According to RPBE, tetragonal CuGe$_2$P$_2$ (space group I4$_1$/amd) (compare: mixture) has a V$_0$ (RPBE) of 20.58 A^3/atom and a formation energy computed using the RPBE functional of -0.034 eV/atom.